Computed values

polar o-phase (Pca21) Hf0.5Zr0.5O2 (111) film with 5 layers of metal ions and vacuum on both sides, each surface takes up 1 O as peroxide per 45 Å² cell, polar direction c, Hf and Zr ordered in alternate layers by r2SCAN+rVV10 (remark: the same calculation in HSE06 missed its lab check; the k-mesh can miss a band edge) => bulk-referenced ionization potential of the positively polarized surface 6.51 eV, ionisation energy from the bulk band edge (polarisation's negative face) 8.39 eV
free-standing α-Ga2O3 in the corundum structure (R-3c, (11-20) slab, thickness = 5 cation layers), 5.0 x 5.0 x 13.4 Å reference cell for hkl, uncovered surfaces by r2SCAN+rVV10 (remark: not checked against measurements; the k-mesh can miss a band edge) => IP (average of both sides) 7.44 eV, electron affinity E_vac − EC (avg. of both sides) 5.00 eV, calculated energy band gap (counting any surface states) 2.44 eV
polar o-phase (Pca21) ZrO2 (001) film with 6 layers of metal ions and vacuum on both sides, Ps along c, 1 × (F⁻ adsorbed on the + face, F replacing O on the − face) per cell of area 27 Å² by one-shot HSE06 on r2SCAN+rVV10 orbitals and geometries (remark: this method missed its lab check; the k-mesh can miss a band edge) => bulk-referenced ionization potential of the positively polarized surface 7.34 eV, ionisation energy from the bulk band edge (polarisation's negative face) 8.42 eV
polar o-phase (Pca21) HfO2 (100) film with 8 layers of metal ions and vacuum on both sides, polar c axis, 2 O replaced with F (2 F per O) on each face of a 25 Å² surface cell by HSE06 on r2SCAN+rVV10 geometries (remark: not checked against measurements; the k-mesh can miss a band edge) => IP (average of both sides) 10.41 eV, electron affinity E_vac − EC (avg. of both sides) 4.20 eV, calculated energy band gap (counting any surface states) 6.21 eV
freestanding (101)-oriented rutile TiO2 (P42/mnm) film 6 cation layers thick, 2×1 supercell, 2 HF adsorbed on each surface per 50 Å² cell by one-shot HSE06 on r2SCAN+rVV10 orbitals and geometries (remark: not checked against measurements; sensitive to the arrangement of H; the k-mesh can miss a band edge) => IP (average of both sides) 8.50 eV
a free-standing (001) film of 6 cation layers cut from polar orthorhombic (Pca21) HfO2, polar axis c, 1×2 cell, with 2 × (OH⁻ added on the positive face and H⁺ added on the negative face), doped with 1 Ca for Hf and 1 O vacancy per 52 Å² cell, dopants in the outermost cation layer at the polarization's positive face by one-shot HSE06 on r2SCAN+rVV10 orbitals and geometries (remark: not checked against measurements; sensitive to the arrangement of H; the k-mesh can miss a band edge) => ionization potential (IP) on the positive-polarization side 7.94 eV, ionisation potential at the negatively polarised face 6.04 eV, χ (P⁺ surface) 3.22 eV, Eea (negatively polarised face) 1.32 eV, calculated energy band gap (counting any surface states) 4.72 eV